compound & space group & system & functional & remark & result \\
\hline
Ca3EuPt2Si6 & P6/mmm & - & DFT (r2SCAN) & - & field gradient Vzz (Eu) 0.10 ×10²¹ V/m² \\
Ca5MgTe6 & C2/m & interstitial Ca & r2SCAN+rVV10 with HSE06 band edges & further charges may be stable & unpaired electrons (charge +2) 0.00; unpaired electrons (charge +1) 1 \\
Rb6InS4 & P63mc & - & r2SCAN+rVV10 & - & net magnetic moment 0.0 μB/atom \\
BaSrAl & I4mm & - & DFT (r2SCAN) & - & quadrupole coupling size (Sr) 23.4 MHz; highest NQR line (Sr) 3.89 MHz; field gradient Vzz (Al) -0.87 ×10²¹ V/m²; field gradient's asymmetry (Al) 0.00; quadrupole coupling size (Al) 3.07 MHz; highest NQR line (Al) 0.920 MHz \\
WIrO$_{6}$ & P2$_{1}$/c, No. 14 & Ir-193 Moessbauer spectrometry & DFT (r2SCAN) & - & quadrupole splitting (Ir) -0.10 mm/s; field gradient Vzz (Ir) -0.60 ×10²¹ V/m²; field gradient's asymmetry (Ir) 0.72 \\
CoNiAg$_{2}$F$_{7}$ & Imma, No. 74 & - & r2SCAN+U & - & nearest neighbours (Co–F) 1.92 Å; nearest neighbours (Ni–F) 1.98 Å; nearest neighbours (Ag–F) 2.30 Å \\
ZnCdMg$_{6}$O$_{8}$ & P4/mmm, No. 123 & vanadium-on-Mg substitution, Wyckoff position 1b at (0, 0, 0.5) & r2SCAN with HSE06 band edges & - & zero phonon line (hole capture at charge 0) 1.88 eV \\
SnCdAg$_{2}$Se$_{2}$S$_{2}$ & C2, No. 5 & - & GW (G0W0 from r2SCAN) & - & computed band gap 1.2 eV \\
Zn$_{4}$Rh$_{3}$Ni & P4/mmm, No. 123 & - & DFT (r2SCAN) & - & width of hyperbolic range 0.00 eV \\
PtNiCo & Imm2, No. 44 & - & r2SCAN + spin-orbit coupling & - & magnetic anisotropy constant 1.57 MJ/m³; magnetic anisotropy energy 0.18 meV per magnetic atom; magnetic anisotropy field 4.1 T; magnetic hardness parameter 1.46; bound on the energy product 183 kJ/m³ \\
Ibam Ti6Ge5(010) on Pm-3m SrMnO3(110) & - & - & r2SCAN+rVV10 & this method failed a lab check: work of separation & work of separation 3.98 J/m² \\
Zn$_{2}$Na$_{3}$KGe$_{2}$ & Pm, No. 6 & - & DFT (r2SCAN) & - & field gradient's asymmetry (Zn) 0.07 \\
CuNi$_{4}$La & P$\bar{6}$m2, No. 187 & - & r2SCAN + spin-orbit coupling & - & magnetic anisotropy constant -0.21 MJ/m³; magnetic anisotropy energy -0.029 meV per magnetic atom \\
kyawthuite (BiSbO$_{4}$) & - & $\mathrm{Bi_{Sb}}$ center, growth conditions most conducive to defect formation & r2SCAN with HSE06 band edges & further charges may be stable & formation energy with Fermi level in mid gap 1.21 eV \\
Ti3IrC & Imma & 193Ir Mössbauer spectrum & DFT (r2SCAN) & - & quadrupole splitting (Ir) -1.68 mm/s; field gradient Vzz (Ir) -10.8 ×10²¹ V/m²; field gradient's asymmetry (Ir) 0.21 \\
V$_{2}$Li$_{2}$SeS$_{3}$ & P3m1, No. 156 & - & DFT (r2SCAN) & - & nearest neighbours (V–S) 2.41 Å; nearest neighbours (V–Se) 2.52 Å; nearest neighbours (Li–S) 2.54 Å \\
LiCaGaF6 & P-31c & electrons & HSE06 + spin-orbit coupling & - & highest power factor over relaxation time (900 K) 16 ×10¹⁰ W/(m K² s) \\
K$_{6}$OBr$_{3}$ & R$\bar{3}$c, No. 167 & - & r2SCAN+rVV10 & - & electrons outside the atoms per formula unit 0.47 \\
VBa$_{2}$N$_{3}$ & Cmce, No. 64 & vanadium self-interstitial, growth conditions most conducive to defect formation & r2SCAN with HSE06 band edges & further charges may be stable & formation energy with Fermi level in mid gap 2.21 eV \\
PaHg$_{2}$F$_{6}$ & P$\bar{3}$1m, No. 162 & - & DFT (r2SCAN) & - & field gradient Vzz (Hg) 1.07 ×10²¹ V/m²; field gradient's asymmetry (Hg) 0.00; quadrupole coupling size (Hg) 10.1 MHz; highest NQR line (Hg) 5.03 MHz \\
AlCu$_{2}$Sc$_{8}$ & C2/m, No. 12 & - & DFT (r2SCAN) & - & mean Bader charge (Sc) 0.77 e \\
pyrochlore Hf$_{2}$La$_{2}$O$_{7}$ & Fd$\bar{3}$m, No. 227 & $\mathrm{Hf_{La}}$ center, growth conditions most conducive to defect formation & r2SCAN with HSE06 band edges & - & formation energy with Fermi level in mid gap -0.45 eV \\
Al$_{6}$NaRb$_{2}$F$_{21}$ & C2, No. 5 & $\mathrm{Rb_{Na}}$ center, growth conditions most conducive to defect formation & r2SCAN with HSE06 band edges & By its imaginary polar vibration the perfect crystal would distort at 0 K, and these numbers are for the undistorted form & formation energy with Fermi level at valence band top (charge +1) -1.43 eV; formation energy with Fermi level at valence band top (charge 0) 0.72 eV \\
SrAgC$_{2}$O$_{6}$ & C2/c, No. 15 & - & r2SCAN shifted to the HSE06 gap & - & refractive index at 589 nm 1.45 \\